Simulation summary

polar orthorhombic (Pca21) Hf0.5Zr0.5O2 with Ba on 6.25% of the cation sites and W on 6.25% of the cation sites, stress-free, one quasi-random Hf14Zr14Ba2W2O64 cell, uniform polarization reversal with the polar and spacer layers swapping roles / r2SCAN meta-GGA (remark: not checked against measurements; the band's highest image may be no saddle) / activation barrier for ferroelectric switching 16.3 meV per formula unit
polar orthorhombic (Pca21) Hf0.5Zr0.5O2 with Mg on 6.25% of the cation sites and Ta on 12.5% of the cation sites, zero pressure, single Hf13Zr13Ta4Mg2O64 SQS realization, uniform (no nucleation or domain walls) switching through the tetragonal phase / r²SCAN+rVV10 (remark: not checked against measurements; the tetragonal structure is distorted) / activation barrier for ferroelectric switching 55.9 meV per formula unit / end-point energy difference of the switching path (final minus initial) at fixed dopant arrangement -8.4 meV per formula unit / Ps along c (ΔP/2) 52.2 μC/cm²
HfO2 (polar orthorhombic Pca2₁) doped with Y on 6.25% of the cation sublattice and charge-balanced by vacancies on 1.56% of O sites, (001) epitaxial film, 0% biaxial strain, alloy modeled by one Hf30Y2O63 SQS, polarization reversal of 32 formula units along the lowest path found without constraints / GGA-PBEsol (remark: not checked against measurements; the path passes a structure below both polar states) / activation barrier for ferroelectric switching 31.3 meV per formula unit
Ti-doped polar orthorhombic Hf0.5Zr0.5O2 (Pca2₁) with Ti on 12.5% of cation sites, (111)-oriented film at -2% epitaxial strain, biaxial, one Hf14Zr14Ti4O64 special quasirandom structure, uniform switching through the Pbcm phase, oxygen ions passing through the cation planes / DFT-LDA (remark: not checked against measurements) / activation barrier for ferroelectric switching 100.7 meV per formula unit / end-point energy difference of the switching path (final minus initial) at fixed dopant arrangement -1.8 meV per formula unit / Ps along c (ΔP/2) 64.9 μC/cm²